First-principles data

With r2SCAN+rVV10, we obtain for the etch step (*O)SiF3 + HF(g) → *OH + SiF4(g) (HF breaking the last Si-O back bond; once the site has reacted with 2 HF) on α-cristobalite SiO2(101) with 4.9 NH2 per nm² (1.63 nm² cell) (remark: not checked against measurements; a better way to the gas may need less; the surface is metastable, as it has a lower form) a desorption energy E<sub>des</sub> of the volatile product of 0.49 eV.